Within r²SCAN shifted to the HSE06 gap, Cs₂Li₂B₂P₄O₁₅ (P1̄, No. 2) is found to have a n(0) of 1.56, a high-frequency dielectric constant ε_∞ of 2.42, a refractive index at 589 nm of 1.57, a long-wavelength Δn of 0.012, a birefringence at 589 nm of 0.012 and a ν_d of 86.
AgCO3 (C2/c) was studied in r²SCAN shifted to the HSE06 gap, where its n(0) equals 2.60, its high-frequency dielectric constant ε_∞ equals 6.75, its refractive index at 589 nm equals 3.74, its long-wavelength Δn equals 0.975, its birefringence at 589 nm equals 3.375 and its energy at which direct absorption first reaches 1 per micrometre equals 1.88 eV.
Within r²SCAN shifted to the HSE06 gap, Sc₂Se₃ (R3̄c, No. 167) is found to have a n(0) of 2.83, a high-frequency dielectric constant ε_∞ of 8.02, a refractive index at 589 nm of 3.33, a long-wavelength Δn of 0.034, a birefringence at 589 nm of 0.185 and an energy at which direct absorption first reaches 1 per micrometre of 2.20 eV.
Within r²SCAN+U+rVV10 shifted to the HSE06 gap, RbVBr₃ (P6₃/mmc, No. 194) is found to have a n(0) of 1.83, a high-frequency dielectric constant ε_∞ of 3.35, a refractive index at 589 nm of 1.87, a long-wavelength Δn of 0.042, a birefringence at 589 nm of 0.049 and a ν_d of 33.
Ca₃EuN₂I₂ (Pm, No. 6) was studied in r²SCAN shifted to the HSE06 gap, where its n(0) equals 2.33, its high-frequency dielectric constant ε_∞ equals 5.41, its refractive index at 589 nm equals 2.57, its long-wavelength Δn equals 0.057, its birefringence at 589 nm equals 0.153 and its energy at which direct absorption first reaches 1 per micrometre equals 1.72 eV.
Within r²SCAN+rVV10 shifted to the HSE06 gap, Rb6SeBr2Cl2 (C2/m) is found to have a n(0) of 1.62, a high-frequency dielectric constant ε_∞ of 2.62, a refractive index at 589 nm of 1.69, a long-wavelength Δn of 0.025, a birefringence at 589 nm of 0.060 and an energy at which direct absorption first reaches 1 per micrometre of 2.53 eV.
TiSn₇O₁₆ (Immm, No. 71) was studied in r²SCAN shifted to the HSE06 gap, where its n(0) equals 2.00, its high-frequency dielectric constant ε_∞ equals 3.98, its refractive index at 589 nm equals 2.04, its long-wavelength Δn equals 0.107, its birefringence at 589 nm equals 0.110 and its ν_d equals 29.
Ac₂Cu₂O₅ (C2/m, No. 12) was studied in r²SCAN shifted to the HSE06 gap, where its n(0) equals 2.32, its high-frequency dielectric constant ε_∞ equals 5.38, its refractive index at 589 nm equals 2.57, its long-wavelength Δn equals 0.860, its birefringence at 589 nm equals 1.314 and its energy at which direct absorption first reaches 1 per micrometre equals 3.10 eV.
Tl₃Y₂ScS₆ (C2/m, No. 12) was studied in r²SCAN+rVV10 shifted to the HSE06 gap, where its n(0) equals 2.64, its high-frequency dielectric constant ε_∞ equals 6.97, its refractive index at 589 nm equals 2.85, its long-wavelength Δn equals 0.108, its birefringence at 589 nm equals 0.146 and its energy at which direct absorption first reaches 1 per micrometre equals 2.95 eV.
Within r²SCAN+rVV10 shifted to the HSE06 gap, Na₂ZrBr₆ (R3̄, No. 148) is found to have a n(0) of 1.91, a high-frequency dielectric constant ε_∞ of 3.66, a refractive index at 589 nm of 1.99, a long-wavelength Δn of 0.003, a birefringence at 589 nm of 0.008 and a ν_d of 16.
Within r²SCAN shifted to the HSE06 gap, Ba2NF (P-3m1) is found to have a n(0) of 2.30, a high-frequency dielectric constant ε_∞ of 5.31, a refractive index at 589 nm of 2.50, a long-wavelength Δn of 0.095, a birefringence at 589 nm of 0.119 and an energy at which direct absorption first reaches 1 per micrometre of 2.64 eV.
CsMgInAs2 (C2/m) was studied in r²SCAN+rVV10 shifted to the HSE06 gap, where its n(0) equals 2.75, its high-frequency dielectric constant ε_∞ equals 7.55, its refractive index at 589 nm equals 3.05, its long-wavelength Δn equals 0.238, its birefringence at 589 nm equals 0.279 and its energy at which direct absorption first reaches 1 per micrometre equals 1.45 eV.